Sn5Pb3O12 (P1) by mBEEF (remark: doubtful: it includes the strain energy of another functional's geometry) → energy of mixing from Pb2O3 and Sn2O3 in the P21/c structure 62.41 meV/atom